- Sc3AlN (Cmmm): DFT-r2SCAN electric field gradient Vzz at Al 1.80 ×10²¹ V/m², EFG asymmetry (Al) 0.12, magnitude of the Al quadrupole coupling constant 6.36 MHz, highest Al NQR frequency 1.90 MHz, electric field gradient Vzz at N -0.42 ×10²¹ V/m², EFG asymmetry (N) 0.25
- Sc₂MnFe₅B₂ (P4/mbm): DFT-r2SCAN electric field gradient Vzz at Sc -1.29 ×10²¹ V/m², EFG asymmetry (Sc) 0.31, magnitude of the Sc quadrupole coupling constant 6.87 MHz, highest Sc NQR frequency 1.46 MHz, electric field gradient Vzz at Mn -2.10 ×10²¹ V/m², EFG asymmetry (Mn) 0.00
- Rb2CaInBr5 (Cmc21): r2SCAN+rVV10 electric field gradient Vzz at Ca -1.60 ×10²¹ V/m², EFG asymmetry (Ca) 0.68, magnitude of the Ca quadrupole coupling constant 1.58 MHz, highest Ca NQR frequency 0.321 MHz, electric field gradient Vzz at In -6.82 ×10²¹ V/m², EFG asymmetry (In) 0.15
- Y₃P₂Se (Immm): DFT-r2SCAN electric field gradient Vzz at P 0.60 ×10²¹ V/m², EFG asymmetry (P) 0.50, electric field gradient Vzz at Se -2.44 ×10²¹ V/m², EFG asymmetry (Se) 0.05
- WTe₂ (R3m): r2SCAN+rVV10 electric field gradient Vzz at W -19.8 ×10²¹ V/m², EFG asymmetry (W) 0.00
- CaCo₄Sn₆ (I-42m): DFT-r2SCAN electric field gradient Vzz at Ca 3.02 ×10²¹ V/m², EFG asymmetry (Ca) 0.00, magnitude of the Ca quadrupole coupling constant 2.98 MHz, highest Ca NQR frequency 0.639 MHz, electric field gradient Vzz at Co -3.03 ×10²¹ V/m², EFG asymmetry (Co) 0.27
- C₁₆H₂₀INO₂ (P-1): r2SCAN+rVV10 electric field gradient Vzz at N -3.33 ×10²¹ V/m², EFG asymmetry (N) 0.15, magnitude of the N quadrupole coupling constant 1.65 MHz, highest N NQR frequency 1.30 MHz, electric field gradient Vzz at I 6.89 ×10²¹ V/m², EFG asymmetry (I) 0.60
- SrEu₂Al₂Ge₄ (C2/m): DFT-r2SCAN electric field gradient Vzz at Sr -1.17 ×10²¹ V/m², EFG asymmetry (Sr) 0.88, magnitude of the Sr quadrupole coupling constant 8.60 MHz, highest Sr NQR frequency 1.34 MHz, electric field gradient Vzz at Eu -5.59 ×10²¹ V/m², EFG asymmetry (Eu) 0.58
- Pd4BiAs (P21/m): DFT-r2SCAN electric field gradient Vzz at Bi -15.2 ×10²¹ V/m², EFG asymmetry (Bi) 0.42, magnitude of the Bi quadrupole coupling constant 155 MHz, highest Bi NQR frequency 25.4 MHz, electric field gradient Vzz at As 9.12 ×10²¹ V/m², EFG asymmetry (As) 0.88
- Ti3Si (Cmcm): DFT-r2SCAN electric field gradient Vzz at Si -1.45 ×10²¹ V/m², EFG asymmetry (Si) 0.49
- Tl₄Y₃ScS₈ (R-3m): r2SCAN+rVV10 electric field gradient Vzz at Y 2.13 ×10²¹ V/m², EFG asymmetry (Y) 0.23, electric field gradient Vzz at Sc 0.25 ×10²¹ V/m², EFG asymmetry (Sc) 0.00, magnitude of the Sc quadrupole coupling constant 1.35 MHz, highest Sc NQR frequency 0.290 MHz
- antiperovskite Sr₃PbO (Pm-3m): r2SCAN+rVV10 electric field gradient Vzz at Sr -6.82 ×10²¹ V/m², EFG asymmetry (Sr) 0.00, magnitude of the Sr quadrupole coupling constant 50.3 MHz, highest Sr NQR frequency 8.38 MHz, electric field gradient Vzz at Pb 0.00 ×10²¹ V/m², electric field gradient Vzz at O 0.00 ×10²¹ V/m²
- Re₃Pd (P6₃/mmc): DFT-r2SCAN electric field gradient Vzz at Re 11.1 ×10²¹ V/m², EFG asymmetry (Re) 0.84, magnitude of the Re quadrupole coupling constant 521 MHz, highest Re NQR frequency 141 MHz, electric field gradient Vzz at Pd -1.46 ×10²¹ V/m², EFG asymmetry (Pd) 0.00
- Cd(CH₄N₂S)₂(SCN)₂·2H₂O (P-1): r2SCAN+rVV10 electric field gradient Vzz at Cd 5.97 ×10²¹ V/m², EFG asymmetry (Cd) 0.98, electric field gradient Vzz at O -13.6 ×10²¹ V/m², EFG asymmetry (O) 0.85, magnitude of the O quadrupole coupling constant 8.39 MHz, highest O NQR frequency 2.28 MHz
- RhPdAuSn (Pmmm): DFT-r2SCAN electric field gradient Vzz at Rh -7.72 ×10²¹ V/m², EFG asymmetry (Rh) 0.05, electric field gradient Vzz at Pd -7.86 ×10²¹ V/m², EFG asymmetry (Pd) 0.19, magnitude of the Pd quadrupole coupling constant 125 MHz, highest Pd NQR frequency 37.3 MHz
- La4Sb2O (I4/mmm): r2SCAN+rVV10 electric field gradient Vzz at Sb -3.62 ×10²¹ V/m², EFG asymmetry (Sb) 0.00, magnitude of the Sb quadrupole coupling constant 47.5 MHz, highest Sb NQR frequency 14.2 MHz, electric field gradient Vzz at O 6.21 ×10²¹ V/m², EFG asymmetry (O) 0.00